Sc2Sn3Se6 (space group #162)
functional: r2SCAN
ρ_calc: 5.019 g/cm^3
⟨d_NN⟩: 2.820 angstrom
lattice parameter a: 6.992 angstrom
unit-cell edge length c: 7.188 angstrom
average of the 6 shortest interatomic distances from the Sc site: 2.754 angstrom

NiRuHfSi2 (space group #66)
functional: SevenNet-l3i5 (machine-learned potential)
E_f: -0.76 eV per atom